Calculated properties

DFT (PBEsol) gives MoSnO4 (space group I41md) a net spin moment of 0.32 μ_B/atom.
PBEsol+D3(BJ) gives SnSeS (space group Pc) (superlattice with a 2 + 2 repeat) a hole effective mass m_h* harmonically averaged over directions of 0.643 m₀.